Within r2SCAN meta-GGA, SrSc2Pd3 [P4/mmm] is found to have a formation energy of -0.79 eV/atom.

Cs3 O6 Sb2 Sm1 [P-3m1] was studied in r2SCAN shifted to the HSE06 gap, where its refractive index at long wavelengths equals 1.88, its electronic permittivity equals 3.55, its refractive index at 589 nm equals 1.94, its birefringence at long wavelengths equals 0.071, its birefringence at 589 nm equals 0.085 and its Abbe number equals 22.

Within r2SCAN+U, Ce2BrCl5 [Pm] is found to have an electron density of states mass of 30 m_e, an effective density of conduction states at 300 K of 4.1e+21 per cm³, a distance to the next conduction band of its spin of 0.01 eV, a distance to the conduction bottom of the other spin of 0.89 eV, a hole mass of 37 m_e and a hole density of states mass of 18 m_e.

Y3MgZn8 [R3m] was studied in r2SCAN meta-GGA, where its states at the Fermi level equals 0.40 per eV per atom.

Within r2SCAN+rVV10, the strontium hafnium selenide SrHf4Se8 [R-3m] is found to have a unscreened plasma energy of free electrons of 3.02 eV, a least unscreened plasma energy over polarisations of 0.98 eV, a lowest plasmon of 1.34 eV, a width of clear window above plasmon of 0.68 eV, a sunlight absorbed by an opaque piece of 66 % and a daylight through a 10 nm film of 55 %.

Hf2Ru5B2Sb [P4/mbm] was studied in r2SCAN meta-GGA, where its mean Bader basin volume (Hf) equals 12.4 Å³, its mean Bader basin volume (Ru) equals 16.1 Å³, its mean Bader basin volume (B) equals 7.8 Å³ and its mean Bader basin volume (Sb) equals 16.3 Å³.

the Pd-Ag-Au compound PdAgAu2 [P4/mmm] was studied in r2SCAN meta-GGA, where its resistivity times mean free path along worst axis equals 12.2 ×10⁻¹⁶ Ω m².

the Mn-Zn-Al compound MnZn2Al [P4/mmm] was studied in r2SCAN meta-GGA, where its states at the Fermi level equals 0.29 per eV per atom.

the yttrium aluminum silicide Y5AlSi5 [Cmcm] was studied in r2SCAN meta-GGA, where its calculated band gap equals 0.00 eV.

Within r2SCAN+rVV10, the rubidium neodymium zirconium selenide Rb2Nd2ZrSe6 [C2/m] is found to have an electron density of states mass of 0.93 m_e, an effective density of conduction states at 300 K of 2.3e+19 per cm³, a distance to the next conduction band of 0.24 eV, a hole mass of 0.74 m_e, a hole density of states mass of 1.4 m_e and an effective density of valence states at 300 K of 4.3e+19 per cm³.

Within r2SCAN meta-GGA, the Sr-Pd-Au-Sn compound Sr2Pd4AuSn3 [P-4m2] is found to have a colour CIELAB (L*) of 80, a colour CIELAB (a*) of 5, a colour CIELAB (b*) of 10 and a colour CIELAB (C*) of 11.

Within r2SCAN meta-GGA, La3Y2Rh2 [C2/m] is found to have a width of hyperbolic range of 0.00 eV and a mean interband ε2 from 800 to 2500 nm of 41.

Within r2SCAN+rVV10, the copper zirconium selenide Cu2ZrSe3 [P2_1/m] is found to have a nearest neighbours (Cu–Se) of 2.45 Å and a nearest neighbours (Zr–Se) of 2.52 Å.

Within r2SCAN+rVV10, Ba1 H1 Mg1 Sb1 [P3m1] is found to have a nearest neighbours (Mg–H) of 1.91 Å, a nearest neighbours (Ba–H) of 2.77 Å and a nearest neighbours (Mg–Sb) of 2.79 Å.

Within r2SCAN meta-GGA, the Sr-Zn-In-Sn compound Sr2Zn3InSn4 [P-4m2] is found to have a states at Fermi level with spin-orbit coupling of 0.17 per eV per atom.

the niobium aluminum arsenide Nb5AlAs2 [I4/mcm] was studied in r2SCAN meta-GGA (remark: metallic, and in good metals electrons carry most of the heat), where its bulk over shear modulus equals 1.81, its longitudinal sound speed equals 6.36 km/s, its transverse sound speed equals 3.59 km/s, its mean sound speed equals 3.99 km/s, its Debye temperature equals 465 K and its minimum lattice thermal conductivity equals 1.2 W/(m K).

Within r2SCAN meta-GGA, As2 Ba2 Cr3 O2 [I4/mmm] is found to have a shear modulus of 45.0 GPa, a Young's modulus of 112 GPa, a Poisson ratio of 0.25, a density of 5.89 g/cm³, a hydrostatic bulk modulus of 71.0 GPa and a universal anisotropy index of 0.53.

the barium palladium copper silicide BaPdCuSi2 [I-4m2] was studied in r2SCAN meta-GGA, where its field gradient Vzz (Si) equals 2.83 ×10²¹ V/m² and its field gradient's asymmetry (Si) equals 0.26.

Zr4TiZn5 [P4/mmm] was studied in r2SCAN meta-GGA, where its elastic constant (C11) equals 149 GPa, its elastic constant (C12) equals 93.1 GPa, its elastic constant (C13) equals 96.7 GPa, its elastic constant (C33) equals 154 GPa, its elastic constant (C44) equals 81.0 GPa and its elastic constant (C66) equals 84.2 GPa.

Within r2SCAN meta-GGA, the Ti-Fe-Pd-Bi compound Ti2FePdBi2 [I-42d] is found to have a volume of 19.9 Å³/atom.

Within r2SCAN+rVV10, the lanthanum iridium sulfide La4IrS3 [Cmmm] is found to have a volume of 26.0 Å³/atom.

Within HSE06 hybrid DFT, TlSb (thallium antimonide) [C2/m] is found to have a calculated band gap with spin-orbit coupling of 0.00 eV.

Within r2SCAN meta-GGA, Ir-193 Moessbauer spectrometry of iridium indium germanide IrIn6Ge2 [P-62m] is found to have an isomer shift against Ir metal (Ir) of -0.31 mm/s.

the Ti-Nb-V-Ir compound TiNbVIr [F-43m] was studied in r2SCAN meta-GGA, where its unscreened plasma energy of free electrons equals 5.15 eV, its lowest plasmon equals 13.48 eV, its plasmonic quality −ε1/ε2 at 633 nm equals 0.05, its sunlight absorbed by an opaque piece equals 32 %, its daylight through a 10 nm film equals 12 % and its mean interband ε2 from 800 to 2500 nm equals 70.